| compound | system | theory | remark | result |
|---|---|---|---|---|
| hydroxylated m-HfO2(-111) (2.3 terminal OH and 2.3 μ-OH per nm²) | band of the torsion of OH bonded to Hf (mixed with the Hf-O stretch of OH bonded to Hf; one mode per cell) at the reacting site before the step O-H* + SiMe3Cl → O-SiMe3* + HCl, slab model with a cell area of 1.3 nm² | PBEsol | not checked against measurements; rough, from few k-points | infrared intensity (per cell, summed over both in-plane directions) 45 km/mol |
| SiO2(101) (α-cristobalite, 4.9 single silanols/nm²) | band of the O-H stretch of hydrogen-bonded OH bonded to Si (2 modes per cell) at the reacting site before the step Hf-O-H* + HfCl4 → Hf-O-HfCl3* + HCl (earlier: HfCl4 binds at O-H and loses Cl as HCl, then H2O replaces the grafted group's Cl with OH, releasing HCl (three times)), slab model with a cell area of 1.6 nm² | PBEsol | not checked against measurements | infrared intensity (per cell, field normal to the surface) 540 km/mol |